Computed values

r2SCAN meta-GGA run on Fe2HfSb (space group Fm-3m) finished: ε2^inter(3 eV) = 21, ε2^inter(5 eV) = 12
r2SCAN meta-GGA run on Mg4NiGa (space group C2/c) finished: volume-specific absorption cross-section σ_abs/V of a small sphere in H₂O (400–700 nm) = 12 μm²/μm³, volume-specific absorption cross-section σ_abs/V of a small sphere in H₂O (700–1350 nm) = 3.1 μm²/μm³
r2SCAN meta-GGA run on rhombohedral CaZn9In2 (space group R-3m, No. 166) finished: ωp = 5.91 eV, Fermi velocity vF (rms) = 8.26 ×10⁵ m/s, ρ0 × λ = 12.7 ×10⁻¹⁶ Ω m², minimum plasma energy ħω_p = 5.45 eV, ωp,max = 6.12 eV, resistivity–mean free path product along the best axis = 11.9 ×10⁻¹⁶ Ω m²
r2SCAN meta-GGA run on tetragonal CaAg2GaS4 (space group I-42m, No. 121) finished: elastic constant C11 = 117 GPa, elastic constant C12 = 59.5 GPa, elastic constant C13 = 30.0 GPa, elastic constant C33 = 82.7 GPa, elastic constant C44 = 13.3 GPa, elastic constant C66 = 19.2 GPa
r²SCAN+rVV10 run on rhombohedral HgAs (space group R-3m, No. 166) finished: me* (DOS) = 0.81 mₑ, conduction-band effective DOS at 300 K = 1.8e+19 cm^-3, ΔE to next CB = 0.56 eV, hole effective mass mp* = 0.22 mₑ, hole DOS effective mass = 1.6 mₑ, valence band effective density of states Nv at 300 K = 5e+19 cm^-3
HSE06 hybrid DFT run on tetragonal ordered Ge0.25Si0.75 (space group P-4m2, No. 115) finished: theoretical band gap Eg = 0.92 eV
r²SCAN+rVV10 run on Pb2ScPaS6 (space group R3) finished: me* (DOS) = 14 mₑ, conduction-band effective DOS at 300 K = 1.3e+21 cm^-3, ΔE to next CB = 0.10 eV, hole effective mass mp* = 2.1 mₑ, hole DOS effective mass = 4.6 mₑ, valence band effective density of states Nv at 300 K = 2.5e+20 cm^-3
r2SCAN meta-GGA run on Ti2CrIr (space group Fm-3m) (remark: metallic, and in good metals electrons carry most of the heat) finished: Pugh's ductility index (B/G) = 2.18, speed of longitudinal sound waves = 5.57 km/s, transverse acoustic velocity = 2.97 km/s, average sound velocity = 3.32 km/s, Debye temperature TD = 406 K, glass limit of κ_lat = 1.1 W/m·K
r2SCAN meta-GGA run on monoclinic Bi2MgIrO6 (space group P2_1/c, No. 14) finished: magnetic moment = 0.10 μ_B/atom
r2SCAN meta-GGA run on orthorhombic AuGeSi (space group Pmm2, No. 25) finished: ε2^inter(3 eV) = 13, ε2^inter(5 eV) = 9.9
r2SCAN meta-GGA run on Cu2MgSnS4 (space group I-42m) finished: K0 = 71 GPa
r²SCAN+rVV10 run on monoclinic La4PNTe2 (space group P2/m, No. 10) finished: number of electrons in occupied 5d states per La atom = 1.9, band center ε_5d − EF of occupied La states = -2.65 eV, number of electrons in occupied 4f states per La atom = 0.2, band center ε_4f − EF of occupied La states = -2.20 eV, number of electrons in occupied 3p states per P atom = 3.7, band center ε_3p − EF of occupied P states = -2.55 eV
r2SCAN meta-GGA run on hexagonal Laves phase HoMg2 (remark: metallic, and in good metals electrons carry most of the heat) finished: Pugh's ductility index (B/G) = 1.74, speed of longitudinal sound waves = 4.17 km/s, transverse acoustic velocity = 2.38 km/s, average sound velocity = 2.65 km/s, Debye temperature TD = 268 K, glass limit of κ_lat = 0.57 W/m·K
r²SCAN+rVV10 run on Rb5H4Cl (space group Immm) finished: hull distance = 14 meV/atom, E_coh = 2.15 eV per atom, calculated density = 2.70 g cm⁻³
r²SCAN+rVV10 run on La6In2NF (space group Fm-3m) (remark: metallic, and in good metals electrons carry most of the heat) finished: Pugh's ductility index (B/G) = 1.72, speed of longitudinal sound waves = 4.06 km/s, transverse acoustic velocity = 2.33 km/s, average sound velocity = 2.58 km/s, Debye temperature TD = 258 K, glass limit of κ_lat = 0.54 W/m·K
r²SCAN+SOC run on tetragonal Mg4VPt5 (space group P4/mmm, No. 123) finished: anisotropy constant K = -0.95 MJ/m³, MAE = -0.91 meV per magnetic atom
r²SCAN+U run on Hg3UTe2Br6 (space group C2/m) finished: hull distance = 32 meV/atom, calculated density = 6.10 g cm⁻³
r2SCAN meta-GGA run on LaCu2Al (space group P63/mmc) finished: K0 = 78 GPa
HSE06 hybrid DFT run on RbNaUCl6 (space group P-31c) finished: theoretical smallest valence-to-conduction band separation at the same k-point = 3.33 eV
r2SCAN meta-GGA run on orthorhombic Ca4NiSn8 (space group Pmm2, No. 25) finished: worst-axis ρ0λ = 38.9 ×10⁻¹⁶ Ω m²
r²SCAN+rVV10 run on BaCa2SnI8 (space group P2/m) finished: unsigned quadrupole coupling constant (QCC) of Ca = 0.452 MHz, highest NQR transition frequency for Ca = 0.092 MHz, main component Vzz of the EFG tensor at Sn = 3.42 ×10²¹ V/m², asymmetry parameter of the electric field gradient at Sn = 0.40
r²SCAN+rVV10 run on Pb4HgBr8 (space group C2/m) finished: Br 4p-band center vs. VBM (occupied states) = -2.53 eV
HSE06 hybrid DFT run on orthorhombic KNa2Sn2Br7 (space group Imm2, No. 44) finished: theoretical smallest valence-to-conduction band separation at the same k-point = 1.52 eV, theoretical band gap including spin-orbit coupling = 1.32 eV, theoretical direct band gap with SOC = 1.32 eV
r²SCAN+rVV10 run on TlGdTe2 (space group R-3m) finished: Pugh's ductility index (B/G) = 1.67, speed of longitudinal sound waves = 2.93 km/s, transverse acoustic velocity = 1.69 km/s, average sound velocity = 1.88 km/s, Debye temperature TD = 171 K, glass limit of κ_lat = 0.33 W/m·K